crystal & symmetry & system & functional & remark & result \\
\hline
InN$_{3}$Sc$_{2}$(100) surface & P2$_{1}$/m, no. 11 & t$_{film}$ = 5.5 Å & GGA-PBE & doubtful: it includes the strain energy of another functional's geometry & surface energy per unit area 2.3 J/m2 \\
rock salt titanium monocarbide & - & tantalum atom occupying a titanium lattice site, substitution level 1/16 & PET-OMat-S (machine-learned potential) & - & ΔE$_{sub}$ -0.2 eV \\